DFT-PBEsol gives AgCl6Cs2In double perovskite (Fm-3m, No. 225) (uniaxial [111] strain of +2%) an electron effective mass of 0.26 mₑ.
DFT-r2SCAN gives AsNb2O10Ta (Pm, No. 6) an electron effective mass of 0.75 mₑ.
DFT (LDA) predicts that Al2TeSe (Cm) (remark: doubtful) has an electron effective mass of 0.37 mₑ.
PBE+D3(BJ) gives elpasolite AlF6K2Na an electron effective mass of 0.54 mₑ.
PBE+D3(BJ) predicts that Hf3S4Se2 (P-3m1, No. 164) (P-3m1 site ordering, fraction of unlike pairs = 33%) has an electron effective mass of 0.55 mₑ.
DFT-PBE gives Ca2O6SnZr (Pmm2, No. 25) an electron effective mass of 0.41 mₑ.
DFT-PBEsol gives CdGeO3 (R-3c) (-1% biaxial strain in the (0001) plane) an electron effective mass of 0.19 mₑ.
DFT-PBEsol predicts that AlAsPTl (Cc, No. 9) has an electron effective mass of 0.04 mₑ.
DFT-PBE predicts that YAlO3 (R32) has an electron effective mass of 0.48 mₑ.
GFN1-xTB (tight binding) predicts that SiGe (P21/m) (+1.2% biaxial strain in the (001) plane) (remark: doubtful: the gap is so narrow that the bands may be inverted) has an electron effective mass of 0.20 mₑ.
SCAN gives ordered In0.25Al0.75N (Cm, No. 8) (at the lattice parameters of GaAl3N4) an electron effective mass of 0.29 mₑ.
DFT-PBE predicts that P2Pd (C2/c, No. 15) (+1.5% biaxial strain parallel to (001)) has an electron effective mass of 0.24 mₑ.
Measurements on GaP (F-43m) find an electron mass of 0.25 m_e (n-type, cyclotron mass, B along [100], pulsed-field cyclotron resonance). TASK predicts that wurtzite GaP (P63mc, No. 186) (-1.5% biaxial strain parallel to (0001)) has an electron effective mass of 0.34 mₑ.
DFT-r2SCAN gives antifluorite Li2Te (under an applied pressure of 1.5 GPa) an electron effective mass of 0.34 mₑ.
DFT-PBEsol gives BaCl6Sr2 (P-6, No. 174) ((0001) plane strained biaxially by -4.5%, remaining dimensions unchanged) an electron effective mass of 0.55 mₑ.
LAK predicts that Fe2P-type BaCl2 (-1.5% strain along the [11-20] axis, no transverse cell relaxation) has an electron effective mass of 0.58 mₑ.
rev-vdW-DF2 gives PbS4Zr (P3m1, No. 156) (remark: doubtful: the gap is so narrow that the bands may be inverted) an electron effective mass of 0.60 mₑ.
DFT-PBEsol gives trirutile O6Ta2Zn an electron effective mass of 0.92 mₑ.
DFT-PBEsol predicts that MgZn2O3 (Cm) has an electron effective mass of 0.22 mₑ.
DFT-r2SCAN predicts that CuMnO2 (P-1) (at 4.5 GPa) has an electron effective mass of 0.97 mₑ.
GLLB-SC gives ordered Ge0.5Si2.5N4 (Pm, No. 6) (+1.5% biaxial strain parallel to (001)) an electron effective mass of 0.42 mₑ.
rev-vdW-DF2 predicts that SrHfO3 (Pm-3m) (at 20 GPa) has an electron effective mass of 0.43 mₑ.
DFT-PBE gives Pb2ZrTiO6 (Pmm2) (started as Pmm2) (remark: doubtful) an electron effective mass of 1.15 mₑ.
LDA+U predicts that ordered Sn0.25Si0.75O2 (Immm, No. 71) has an electron effective mass of 0.38 mₑ.